When the (001) surface of NpS2 (P4/nmm) (7.5 Å film) is calculated with r²SCAN, the total magnetic moment per atom is 1.26 μ_B/atom.
When the (100) surface of CaCoMnGe2 (I-4m2) (3.9 Å film) is calculated with HSE06, the total magnetic moment per atom is 1.20 μ_B/atom.
When the (11-20) surface of Cu₃NiCo (R3m) (5.0 Å film) is calculated with r²SCAN, the total magnetic moment per atom is 0.50 μ_B/atom.
When a (010) slab of Ir₅Mn (about 11 Å thick, with Pt for the outermost Ir) is calculated with vdW-DF-cx, the total magnetic moment per atom is 0.50 μ_B/atom.
We ran PBEsol on VMnCsCl₆ (P312) and found that its total magnetic moment per atom is 0.78 μ_B/atom.
When a (001) film of Co3PtNi2 (about 10 Å thick, with Fe for the outermost Co) is calculated with HISS (remark: doubtful: the run may have ended in a false, metastable or unconverged electronic or spin state), the total magnetic moment per atom is 1.60 μ_B/atom.
We ran PBEsol on the (11-20) surface of VNb₂TaN₄ (P-6m2) (5.8 Å film) (remark: doubtful) and found that its total magnetic moment per atom is 0.12 μ_B/atom.
We ran vdW-DF2 on Cu₂Ag₈Mn (C2/m) and found that its total magnetic moment per atom is 0.36 μ_B/atom.
When the (100) surface of FeCuCa₂O₃S (P4/nmm) (7.5 Å film) is calculated with r²SCAN, the total magnetic moment per atom is 0.62 μ_B/atom.
When IrMnCaGe₂ (I-4m2) is calculated with PBEsol+SOC, the total magnetic moment per atom is 0.53 μ_B/atom.
We ran PBEsol+SOC on CuNiCoTi (P4mm) and found that its total magnetic moment per atom is 0.04 μ_B/atom.
When the (110) surface of CoIrTiSi (F-43m) (4.2 Å film) is calculated with PBEsol (remark: not the ground state), the total magnetic moment per atom is 0.00 μ_B/atom.